DFT results

| Formula | Symmetry | Functional | Result |
|---|---|---|---|
| Ti2NbPd | Fm-3m | r2SCAN+rVV10 | width of the photon-energy interval showing hyperbolic behaviour 0.00 eV; C*_ab 3; L* value 86.7; a* 0.00; CIE 1976 colour parameter b* 3; minimum ħω_p over polarizations 4.45 eV |
| Ag3TeSe4 | Cmmm | r2SCAN+rVV10 | width of the photon-energy interval showing hyperbolic behaviour 0.00 eV; C*_ab 2; L* value 85; a* -2; CIE 1976 colour parameter b* 0.0; minimum ħω_p over polarizations 4.24 eV |
| Hf3Zn3C | Fd-3m | r2SCAN | width of the photon-energy interval showing hyperbolic behaviour 0.00 eV; C*_ab 4; L* value 76; a* 2; CIE 1976 colour parameter b* 4; minimum ħω_p over polarizations 1.93 eV |
| TiTa5C4 | C2/m | r2SCAN | width of the photon-energy interval showing hyperbolic behaviour 0.00 eV; C*_ab 2; L* value 75.8; a* 0.00; CIE 1976 colour parameter b* 2; minimum ħω_p over polarizations 2.37 eV |
| Ti4NbN4 | I4/m | r2SCAN | width of the photon-energy interval showing hyperbolic behaviour 0.00 eV; C*_ab 7; L* value 85; a* -3; CIE 1976 colour parameter b* 6; minimum ħω_p over polarizations 2.78 eV |
| La3Cr2N6 | I4/mmm | r2SCAN | width of the photon-energy interval showing hyperbolic behaviour 0.00 eV; C*_ab 2; L* value 61.8; a* 0.00; CIE 1976 colour parameter b* -2; minimum ħω_p over polarizations 0.25 eV |
| Pd3Te8 | R-3 | r2SCAN | width of the photon-energy interval showing hyperbolic behaviour 0.00 eV; C*_ab 1; L* value 82; a* 0.00; CIE 1976 colour parameter b* 1; minimum ħω_p over polarizations 3.92 eV |
| Co2GeSi | P2_1 | r2SCAN | width of the photon-energy interval showing hyperbolic behaviour 0.00 eV; C*_ab 11; L* value 74; a* 1; CIE 1976 colour parameter b* 11; solar absorptance of a flat surface 53 % |
| Ti3NbIr2 | P4mm | r2SCAN | width of the photon-energy interval showing hyperbolic behaviour 0.00 eV; C*_ab 3; L* value 80; a* 0.00; CIE 1976 colour parameter b* -3; minimum ħω_p over polarizations 2.28 eV |
| Hf3AlC | Cmcm | r2SCAN | width of the photon-energy interval showing hyperbolic behaviour 0.01 eV; C*_ab 5; L* value 73; a* -1; CIE 1976 colour parameter b* 5; minimum ħω_p over polarizations 2.53 eV |
| Os3Si7 | Im-3m | r2SCAN | width of the photon-energy interval showing hyperbolic behaviour 0.00 eV; C*_ab 6; L* value 58.3; a* 4; CIE 1976 colour parameter b* -5; minimum ħω_p over polarizations 2.47 eV |
| ZnSbAs | R3m | r2SCAN | width of the photon-energy interval showing hyperbolic behaviour 0.00 eV; C*_ab 1; L* value 87; a* 0.00; CIE 1976 colour parameter b* 1; minimum ħω_p over polarizations 6.30 eV |
| Sc4S3 | Pm-3m | r2SCAN | width of the photon-energy interval showing hyperbolic behaviour 0.00 eV; C*_ab 20; L* value 77.1; a* 2; CIE 1976 colour parameter b* 20; minimum ħω_p over polarizations 4.22 eV |
| Ca2La3N4 | C2/m | r2SCAN | width of the photon-energy interval showing hyperbolic behaviour 0.01 eV; C*_ab 2; L* value 58; a* 0.00; CIE 1976 colour parameter b* 2; solar absorptance of a flat surface 75 % |
| MgPd2 | Pnma | r2SCAN | width of the photon-energy interval showing hyperbolic behaviour 0.00 eV; C*_ab 5.3; L* value 82; a* 0.00; CIE 1976 colour parameter b* 5; minimum ħω_p over polarizations 3.74 eV |
| Fe13Ga3 | Amm2 | r2SCAN | width of the photon-energy interval showing hyperbolic behaviour 0.00 eV; C*_ab 4; L* value 78; a* 2; CIE 1976 colour parameter b* 3; minimum ħω_p over polarizations 4.14 eV |
| AlB2-type VB2 | - | r2SCAN | width of the photon-energy interval showing hyperbolic behaviour 0.00 eV; C*_ab 8; L* value 75; a* 8; CIE 1976 colour parameter b* 0.6; minimum ħω_p over polarizations 5.80 eV |
| CdI2-type TiTe2 | - | r2SCAN | width of the photon-energy interval showing hyperbolic behaviour 0.00 eV; C*_ab 2; L* value 67; a* -1; CIE 1976 colour parameter b* -2; minimum ħω_p over polarizations 2.02 eV |
| Sc5P3 | P6_3/mcm | r2SCAN+rVV10 | width of the photon-energy interval showing hyperbolic behaviour 0.00 eV; C*_ab 8; L* value 67; a* 8; CIE 1976 colour parameter b* 2; minimum ħω_p over polarizations 2.11 eV |
| Zr2PtSi2 | Immm | r2SCAN | width of the photon-energy interval showing hyperbolic behaviour 0.00 eV; C*_ab 1; L* value 74; a* 0.00; CIE 1976 colour parameter b* 1; minimum ħω_p over polarizations 3.47 eV |
| Ca4RhAu | C2/c | r2SCAN | width of the photon-energy interval showing hyperbolic behaviour 0.00 eV; C*_ab 7; L* value 80; a* 0.00; CIE 1976 colour parameter b* 7; minimum ħω_p over polarizations 2.51 eV |
| ScTiSn | P4/nmm | r2SCAN+rVV10 | width of the photon-energy interval showing hyperbolic behaviour 0.00 eV; C*_ab 5; L* value 78; a* -1; CIE 1976 colour parameter b* 5; minimum ħω_p over polarizations 1.23 eV |
| Zr3Te | I-4 | r2SCAN | width of the photon-energy interval showing hyperbolic behaviour 0.00 eV; C*_ab 4; L* value 79; a* 0.00; CIE 1976 colour parameter b* 4; minimum ħω_p over polarizations 1.23 eV |
| Zr10Sn3Bi3 | P-62m | r2SCAN+rVV10 | width of the photon-energy interval showing hyperbolic behaviour 0.00 eV; C*_ab 6; L* value 76; a* -3; CIE 1976 colour parameter b* 5; minimum ħω_p over polarizations 1.33 eV |